Computed values

gas-phase dissociation In(OAc)3⁺ (rearranged) → In(OAc)2⁺ + OAc
functional: ωB97M-V//ωB97X-D3(BJ)
remark: not checked against measurements
reaction energy for dissociation at 0 K: 1.48 eV

the gas-phase dissociation MoMeF3⁻ → MoMeF2⁻ + F
functional: ωB97M-V//ωB97X-D3(BJ)
remark: not checked against measurements
reaction energy for dissociation at 0 K: 5.38 eV

the gas-phase dissociation SnMe2(NH2)2⁻ → SnMe(NH2)2⁻ + CH3
functional: ωB97M-V//ωB97X-D3(BJ)
remark: not checked against measurements; the ion is at best metastable
reaction energy for dissociation at 0 K: 0.65 eV

gas-phase dissociation SiMe2(OtBu)⁺ → SiMe(OtBu)⁺ + CH3
functional: ωB97M-V//ωB97X-D3(BJ)
remark: not checked against measurements
reaction energy for dissociation at 0 K: 4.10 eV